First-principles data

With DFT-PBEsol, we obtain for Ta_{Mo}[0] (next to 2 Mo and 6 W) in Mo₃TaW₈ (space group C2/m, monoclinic) (36-atom supercell, referenced to the pure elements) a formation energy E_f of -0.42 eV.

With DFT (r2SCAN), we obtain for the (11-20) surface of La2Ni2AsP (space group P-6m2) (6.1 Å film) a mean distance to the closest neighbouring atom of 2.493 angstrom, a film thickness measured between the outermost atomic centers of 4.366 angstrom and a shortest nearest-neighbor distance of 2.199 angstrom.

With DFT (r2SCAN), we obtain for V_{Cu}[0] in Al₂Cu₃Y (space group P6/mmm, hexagonal) (cell size N_atoms = 36) an electronic density of states near the Fermi level (within about 0.4 eV) of 0.437 states/eV per atom.

With DFT (r2SCAN), we obtain for Ag_{Pd} (13-fold site) in BPd₃ (space group Pnma, orthorhombic) (1 out of 24) a lattice constant a of 5.486 angstrom, a lattice parameter b of 7.642 angstrom, a c of 4.878 angstrom, an average distance from the impurity site to the 2 nearest atoms of 2.425 angstrom and a ΔV_atom/V_atom of 0.567 %.

Calculations on chalcopyrite ZnGeP2 (space group I-42d) with HISS yield a calculated VBM–CBM gap of 2.22 eV. When it is measured, the band gap is 2.2 eV (chalcopyrite, 0 K, direct).

Calculations on Mg_{Zn}[0] (site 3 of 3) in MgS₂Se₂Zn₃ (space group Pm, monoclinic) (32-atom supercell, referenced to the pure elements) with DFT-PBEsol yield a formation energy E_f of -1.13 eV.

With hybrid DFT (HSE06), we obtain for a (110)-oriented surface of CuSe₃TlZr (space group Cmcm, orthorhombic) (3.7 Å thick layer) an electron affinity of 3.94 eV.

With DFT-PBEsol, we obtain for CdPb₃S₂Se₂ (space group R3̄m, rhombohedral) an atomic volume of 25.3 Å³ per atom.

Calculations on Ta2MoCrN4 (space group P-6m2) with DFT (r2SCAN) yield a lattice constant a of 2.843 angstrom and a c of 11.30 angstrom.

With hybrid DFT (HSE06), we obtain for a (110)-oriented surface of Mo₄Ta₅V (space group P4/mmm, tetragonal) (9.0 Å thick layer) a work function Φ of 4.75 eV.

Calculations on Al₂AsGa₄PSb₄ (space group P1, triclinic) with PET-OMat-S (machine-learned potential) yield a formation energy of -0.20 eV atom⁻¹.

Calculations on Cu_{Au} (next to 10 Au and 2 Sn) in Au₅Sn (space group R32, rhombohedral) (1 out of 20) with SOGGA yield an electronic density of states near the Fermi level (within about 0.4 eV) of 0.294 states/eV per atom.